Simulation summary

titanium orthosilicate [P-421m]; rigid-ion Morse (force field); Hill-averaged shear modulus GH 137.6 GPa; Young's modulus E in the Hill approximation 350.6 GPa; c11 397.6 GPa; c12 145.0 GPa; c13 186.2 GPa; c33 533.2 GPa
Cu4PAs [P4mm]; MACE-MPA-0 (machine-learned potential); Hill-averaged shear modulus GH 25.56 GPa; Young's modulus E in the Hill approximation 71.60 GPa; c11 166.2 GPa; c12 87.29 GPa; c13 97.26 GPa; c33 188.1 GPa